{"formula": "tetragonal As2AuGe", "sg": "#122", "case": "copper substituting for gold, 1-in-8 replacement", "xc": "HSE06", "DOS within ~0.4 eV of EF [states/eV per atom]": 0.352}
{"formula": "tetragonal GeIn2N4Zn", "sg": "#121", "xc": "PBEsol", "volume per atom [Å^3/atom]": 13}
{"formula": "Se8TaZr3", "case": "neutral selenium vacancy (site 3 of 4) in a sheet, 36-atom supercell, referenced to the pure elements", "xc": "HSE06", "remark": "doubtful: it includes the strain energy of another functional's geometry", "formation energy [eV]": 2.4}
{"formula": "monoclinic AlAs2Ga5P4 (010)", "sg": "#8", "case": "slab thickness = 11.7 Å", "xc": "HISS+SOC", "E_vac − E_CBM [eV]": 4.0}
{"formula": "monoclinic Al3As3Ga3PSb2", "sg": "#8", "xc": "PET-OMAD-S (machine-learned potential)", "volume per atom [Å^3/atom]": 24}
{"formula": "monoclinic C5Mo2Ta4", "sg": "#5", "xc": "SOGGA", "DOS within ~0.4 eV of EF [states/eV per atom]": 0.387}
{"formula": "PtCoGe", "sg": "P3m1", "case": "(11-20) surface, 4.0 Å film", "xc": "HSE12s", "magnetic moment per atom [μB/atom]": 0.7}
{"formula": "Y3TaO7", "sg": "Cmcm", "case": "Mo substituting for Ta, 1 in 4", "xc": "RS-DDH", "remark": "doubtful", "computed widest band gap in the vicinity of the Fermi level [eV]": 2.742}